HSE06 ΔSCF on r2SCAN+rVV10 geometries predicts that a surface Hf atom (bonded to 6 O, and to N of the adsorbate; 1.5 Å below the adsorbate-free surface's top heavy atom) beside the adsorbed product of the step O-H* + SiH2(NEt2)2 → O-SiH2(NEt2)* + HNEt2 on hydroxylated m-HfO₂(1̄11) with terminal and bridging OH coverages of 2.3 and 2.3 nm⁻² (coverage 0.76 per nm²) (remark: its lab check passed, but had no case like this; the product may have lower forms; less sure for a transition metal in a compound) has an E_B(Hf 4f7/2) − E_B(substrate Hf 4f7/2) of 0.23 eV.